Computed values

crystal	space group	system	experimental value	method	remark	surface energy per unit area [J m-2]
tetrataenite (NiFe)	-	(101) surface, 16.5 Å film	-	CHGNet 0.3.0 (machine-learned potential)	-	1.08
chalcopyrite AgGaS₂(110)	-	6.1 Å film	-	PET-OMat-S (machine-learned potential)	-	0.35
NiCu₅(010)	C2/m, monoclinic	3.8 Å film	-	r²SCAN	doubtful: it includes the strain energy of another functional's geometry	1.87
LiIr(11-20)	P-6m2, hexagonal	7.9 Å film	-	PBEsol	-	2.13
MgCdS2	R3m	(11-20) surface, 4.1 Å film	-	LDA	doubtful: it includes the strain energy of another functional's geometry	0.55
ordered Hg₀.₅Zn₀.₅Se₀.₅Te₀.₅(11-20)	R3m, rhombohedral	4.2 Å film	-	LDA	-	0.22
C54-TiSi₂(001)	-	6.4 Å film	-	PBEsol	-	2.15
t-ZrO₂(100)	-	9.1 Å film	ZrO2 (tetragonal, P42/nmc): mean surface energy = 0.9 J/m² (nanostructure, surface enthalpy, nanocrystalline samples, area from XRD crystallite size, oxide melt solution calorimetry)	LDA	doubtful: it includes the strain energy of another functional's geometry	1.94
D022-TiGa₃(100)	-	7.5 Å film	-	PBEsol	-	1.69
cubic BN(110)	-	5.1 Å film	-	non-SCC DFTB+LJ (tight binding)	-	1.71
In₆PSb₅(10-10)	P-3m1, trigonal	7.3 Å film	-	PBE	-	0.29
Ti₂ZnSi(110)	Pmmm, orthorhombic	6.8 Å film	-	PBE	-	1.64
ordered ZnS₀.₆Se₀.₄(11-20)	R3m, rhombohedral	5.8 Å film	-	PBEsol	-	0.48
B20 NiSi(001)	P2₁3, cubic	8.9 Å film	-	r²SCAN	doubtful: it includes the strain energy of another functional's geometry	0.92
Ti₂CN(11-20)	R-3m, rhombohedral	7.5 Å film	-	LDA	-	3.68
ordered GaP₀.₂₅As₀.₇₅(11-20)	R3m, rhombohedral	10.1 Å film	-	SevenNet-l3i5 (machine-learned potential)	-	0.57
ordered Cd₀.₅Zn₀.₅O(100)	Pmn2₁, orthorhombic	10.2 Å film	-	SevenNet-l3i5 (machine-learned potential)	-	0.67
Ti₂Mo₂CN(100)	I-4m2, tetragonal	8.5 Å film	-	PET-OMAD-S (machine-learned potential)	-	2.08
ordered Ge₀.₅Sn₀.₅O₂(010)	Cmmm, orthorhombic	10.0 Å film	-	MACE-MPA-0 (machine-learned potential)	-	1.09
ordered Sn₀.₅Si₀.₅O₂(010)	Cmmm, orthorhombic	9.8 Å film	-	PBE	-	1.14
Cs₂TiPCl(11-20)	P-6m2, hexagonal	8.5 Å film	-	WC	doubtful: it includes the strain energy of another functional's geometry	-0.06
quartz-type GeO₂(0001)	-	5.7 Å film	-	rigid-ion Morse (force field)	-	2.29
BaHfN₂(11-20)	R3m, rhombohedral	7.3 Å film	-	PBE	doubtful: it includes the strain energy of another functional's geometry	0.65
CsCl-type MgY(110)	-	13.4 Å film	-	SevenNet-0 (machine-learned potential)	-	0.63